Calculated properties

ωB97X-D3(BJ) gives gaseous Zn(NH2)⁻ (singlet, anion of: amidozinc) a Zn–N distance of 2.004 Å.
PBE0-D3(BJ) predicts that gaseous Zn(NH2)2 has a d_Zn-N (central atom-ligand bond) of 1.798 Å, an IAO atomic charge at the Zn centre of 1.34 e and a net Bader charge on the Zn center of 1.06 e.
ωB97X-D3(BJ) predicts that gaseous Zn(NMe2)2⁻ (doublet, anion of: bis(dimethylamido)zinc) (remark: the ion is at best metastable) has a r(Zn-N) (center to ligand) of 1.937 Å and an angle subtended at Zn by two N atoms of 116 degrees.
ωB97X-D3(BJ) gives gas-phase protolytic ligand exchange between Zn(C2H5)2 and (CH3)2NNH2 forming Zn(CH3N(CH3)NH)(C2H5) and C2H6 a length of the newly formed Zn–N bond in the first product of 1.82 Å, a Mayer bond order between the newly bonded Zn and N atoms in the first product of 0.97, a charge on Zn in the first product from Hirshfeld population analysis of 0.51 e, a new H–C bond length in the second product of 1.10 Å and a Mayer bond order of the new H-C bond in the second product of 0.98.
ωB97X-D3(BJ) predicts that gaseous Zn(NCO)⁺ (singlet, cation of: (isocyanato)zinc) has a Zn–N distance of 1.781 Å.
ωB97X-D3(BJ) gives gaseous Zn(NCO)⁻ (singlet, anion of: (isocyanato)zinc) a Zn–N distance of 2.167 Å.